Simulation summary

Task: estimate the PBEsol+DMFT result for a (100) film of BaMnFeP2 (about 8 Å thick, with V for the outermost Mn).
Answer: largest persistent d-electron local moment in the paramagnet 1.789 Bohr magnetons and largest instantaneous d-shell magnetic moment 2.477 Bohr magnetons

Task: estimate the PET-OMat-S (machine-learned potential) result for the (11-20) GaMgPt2 surface (P63/mmc, no. 194) (10.6 Å thick film).
Answer: specific surface energy 1.1 J m⁻²

Task: estimate the vdW-DF-C09 result for P substituting for N (next to 6 Ta) in Ta2MoN3 (P-6m2) (1 in 12).
Answer: D(E) averaged from about 0.4 eV below to about 0.4 eV above E_F 0.332 states/eV per atom

Task: estimate the MACE-MPA-0 (machine-learned potential) result for Lu_Sr (7-fold site) in HgPb2Sr4 (R-3m, no. 166) (sublattice concentration 1/16).
Answer: ΔE_sub 0.9 eV

Q: What does DFT (PBEsol) give for a (100) film of Mn2Hg5 (about 10 Å thick)?
A: The net magnetic moment μ is 1.1 Bohr magnetons per atom.

Task: estimate the DFT-LDA result for Mg4Ce2PtCu (Amm2).
Answer: net magnetic moment μ 0.2 Bohr magnetons per atom

Q: What does DFT (PBEsol) give for the (10-10) CaGePt surface (P-62m, no. 189) (6.1 Å thick film)?
A: The D(E) averaged from about 0.2 eV below to about 0.2 eV above E_F is 0.459 states/eV per atom.

Task: estimate the HSE06 hybrid DFT result for the (010) surface of Nb2Co3Cu (Ama2) (4.1 Å film).
Answer: workfunction 3.9 eV

Q: What does DFT (PBEsol) give for Mg_Ir[0] (14-fold site) in AsB2Ir5Mg2 (P4/mbm, no. 127) (40-atom supercell, elemental reference states)?
A: The defect formation enthalpy ΔH_f is 0.9 eV.

Q: What does DFT (PBEsol) give for PdRh2Zn3 (P4/mmm, no. 123)?
A: The softest optical mode frequency at q = 0 (negative if unstable) is 107.7 cm^-1.

Task: estimate the DFT (PBEsol) result for CoNi2W (I4/mmm, no. 139).
Answer: formation energy per atom -0.1 eV atom⁻¹

Q: What does MACE-MPA-0 (machine-learned potential) give for Pd13Si2 (P-1)?
A: The softest optical mode frequency at q = 0 (negative if unstable) is 49.56 cm^-1.

Task: estimate the r2SCAN meta-GGA result for v_V[0] in F6NbV (Fm-3m, no. 225) (simulation box of 32 atoms) (remark: not the ground state; doubtful: the run may have ended in a false, metastable or unconverged electronic or spin state).
Answer: D(E) averaged from about 0.4 eV below to about 0.4 eV above E_F 0.351 states/eV per atom and spin polarisation near the Fermi level -47.45 %

Q: What does WC give for the (110) Au2BaInSn surface (P4/nmm, no. 129) (4.9 Å thick film) (remark: doubtful: it includes the strain energy of another functional's geometry)?
A: The specific surface energy is 0.8 J m⁻².

Q: What does DFT (PBEsol) give for the (110) Co2FeNi surface (P4mm, no. 99) (3.5 Å thick film)?
A: The net magnetic moment μ is 1.8 Bohr magnetons per atom.

Task: estimate the HSE06 hybrid DFT result for the (110) In5ScZr4 surface (P4/mmm, no. 123) (8.8 Å thick film).
Answer: workfunction 3.9 eV